Computed values

orthorhombic MgCuP(1 0 0) surface (Pnma, No. 62), top layer Mg, then Cu, from the bulk band edges by HSE -> electron affinity (EA) 2.2 eV
cubic HgCd$_7$Te$_8$(1 1 0) surface (F$\bar{4}$3m, No. 216), top layer a half layer of Cd$_4$Te$_4$, then HgCd$_3$Te$_4$, from the bulk band edges by HSE -> electron affinity (EA) 4.6 eV
tetragonal Ge$_3$Si(1 0 0) surface (P$\bar{4}$m2, No. 115), top layer GeSi, then 2 Ge, from the bulk band edges by HSE -> electron affinity (EA) 4.2 eV
rhombohedral Sr$_6$CaSn(BO$_3$)$_6$(11$\bar{2}$0) surface (R$\bar{3}$, No. 148), top layer O, then a half layer of Sr and Sr, from the bulk band edges by r²SCAN -> electron affinity (EA) -0.3 eV
tetragonal MgCdZn$_2$Te$_4$(1 1 0) surface (I$\bar{4}$2m, No. 121), top layer MgCdTe$_2$, then Zn$_2$Te$_2$, from the bulk band edges by HSE -> electron affinity (EA) 3.5 eV
orthorhombic PbS(0 1 1) surface (Pnma, No. 62), top layer S, then Pb, from the bulk band edges by r2SCAN+rVV10 -> electron affinity (EA) 3.5 eV; vs experiment: PbS (Fm-3m): electron affinity = 4.6 eV (300 K)
orthorhombic YInO$_3$(0 0 1) surface, top layer O, then 2 O and Y, from the bulk band edges by r²SCAN -> electron affinity (EA) 2.4 eV
Be2TeSe (P-4m2), (112) surface, ending in Be2TeSe over Be2TeSe, from the bulk band edges by r²SCAN -> electron affinity (EA) 3.3 eV
NiGa2S4 (P-3m1), (0001) surface, ending in S over Ga, from the bulk band edges by HSE -> electron affinity (EA) 3.3 eV
chalcopyrite ZnSnSb$_2$(1 1 0) surface, top layer Sb, then ZnSn, from the bulk band edges by r2SCAN+rVV10 -> electron affinity (EA) 4.4 eV
Cr2(SO4)3 (R-3), (10-14) surface, ending in O over CrO2, from the bulk band edges by r2SCAN+U -> electron affinity (EA) 4.3 eV
umbite (K$_2$ZrSi$_3$O$_9$·H$_2$O), (0 0 1) surface plane, top layer H, then H, O, a half layer of O, Si, a half layer of O, KO and KO, from the bulk band edges by r²SCAN -> electron affinity (EA) 2.6 eV